With r2SCAN meta-GGA, we obtain for SrCoZn₂Ga (P4/mmm) a Bader partial charge averaged over Sr sites of 1.37 e, a Bader partial charge averaged over Co sites of -0.67 e, a Bader partial charge averaged over Zn sites of -0.21 e and a Bader partial charge averaged over Ga sites of -0.26 e.